Calculated properties

Q: What does r2SCAN+rVV10 give for a single Ru adatom on the W(110) surface alloy with 25 at.% Sb in the outermost layer (remark: this method missed its lab check on metal adatoms; the adatom is metastable, as it's lower once it enters or rearranges the surface; the adatom is partly embedded, or the surface buckles under it; the added element's arrangement is assumed)?
A: The adsorption energy from the free atom (negative if bound) is -5.809 eV.

Q: What does RPBE give for a single Ru adatom on the Cu(111) surface alloy with 25 at.% Ga in the outermost layer (remark: the same calculation in r2SCAN+rVV10 missed its lab check on metal adatoms; the added element's arrangement is assumed)?
A: The adsorption energy from the free atom (negative if bound) is -2.981 eV.

Task: estimate the r2SCAN+rVV10 result for one aluminum atom adsorbed on a graphene sheet (remark: this method missed its lab check on metal adatoms).
Answer: adsorption energy from the free atom (negative if bound) -1.012 eV

Task: estimate the PBEsol result for a single Mn adatom on Si(100)-(2×1), with one Cl on each dimer atom (remark: the same calculation in r2SCAN+rVV10 missed its lab check on metal adatoms; the adatom is metastable, as it's lower once it enters or rearranges the surface).
Answer: adsorption energy from the free atom (negative if bound) -2.061 eV

Task: estimate the PBEsol result for an adsorbed Mo monomer on O-modified Rh(111) (¼ ML O) (remark: the same calculation in r2SCAN+rVV10 missed its lab check on metal adatoms; the adatom is metastable, as it's lower once it enters or rearranges the surface; the added element's arrangement is assumed).
Answer: adsorption energy from the free atom (negative if bound) -6.442 eV

Task: estimate the r2SCAN+rVV10 result for a single Cu adatom on Ti(0001) under 1.5% of biaxial tension (remark: this method missed its lab check on metal adatoms).
Answer: adsorption energy from the free atom (negative if bound) -3.601 eV

Q: What does PBEsol give for the Ru adatom on pseudomorphic 2 ML Cu/Ir(111) (remark: the same calculation in r2SCAN+rVV10 missed its lab check on metal adatoms; the adatom is metastable, as it's lower once it enters or rearranges the surface; it's partly embedded in the top layer; the added element's arrangement is assumed)?
A: The adsorption energy from the free atom (negative if bound) is -4.540 eV.

Q: What does r2SCAN+rVV10 give for an isolated Co adatom on a pseudomorphic Pd monolayer on Mo(110) (remark: this method missed its lab check on metal adatoms; the added element's arrangement is assumed)?
A: The adsorption energy from the free atom (negative if bound) is -3.225 eV.

Q: What does r2SCAN+rVV10 give for a single Cu adatom on the Ru(0001) surface alloy with 25 at.% Ga in the outermost layer (remark: this method missed its lab check on metal adatoms; the slab's magnetism may be an artefact; the added element's arrangement is assumed)?
A: The adsorption energy from the free atom (negative if bound) is -3.434 eV.

Q: What does r2SCAN+rVV10 give for an adsorbed Cu monomer on I-modified Co(0001) (¼ ML I) (remark: this method missed its lab check on metal adatoms; the added element's arrangement is assumed)?
A: The adsorption energy from the free atom (negative if bound) is -3.501 eV.

Task: estimate the rev-vdW-DF2 result for a single Ir adatom on uncoated AlN(101̄0) (remark: the same calculation in r2SCAN+rVV10 missed its lab check on metal adatoms).
Answer: adsorption energy from the free atom (negative if bound) -4.045 eV

Q: What does rev-vdW-DF2 give for a single O adatom on a WSe₂ monolayer (remark: not checked against measurements)?
A: The adsorption energy from the free atom (negative if bound) is -3.528 eV.

Q: What does RPBE give for Cu/Ta(110) (single adatom, 3% biaxial tensile strain) (remark: the same calculation in r2SCAN+rVV10 missed its lab check on metal adatoms)?
A: The adsorption energy from the free atom (negative if bound) is -3.239 eV.

Q: What does rev-vdW-DF2 give for a single O adatom on bare β-Si3N4(0001) (remark: not checked against measurements; the surface is metastable, as it has a lower form)?
A: The adsorption energy from the free atom (negative if bound) is -4.153 eV.

Task: estimate the RPBE result for a single Al adatom on TiN(111), with a full layer of NH in the places of the next N (remark: the same calculation in r2SCAN+rVV10 missed its lab check on metal adatoms; an idealized termination).
Answer: adsorption energy from the free atom (negative if bound) -2.830 eV

Task: estimate the r2SCAN+rVV10 result for a single adsorbed manganese atom on bare (0001)-oriented theta-TaN terminated by its tantalum plane (remark: this method missed its lab check on metal adatoms; the program warned about an electronic state; the slab's magnetism may be an artefact).
Answer: adsorption energy from the free atom (negative if bound) -3.607 eV